At the rMS-RPBEl level, a Hg dopant on an Al site (site 3 of 4) in GaAl2N2As (space group P3m1, #156) (1 in 16) (remark: doubtful: it includes the strain energy of another functional's geometry) shows a substitutional energy of 3.3 eV.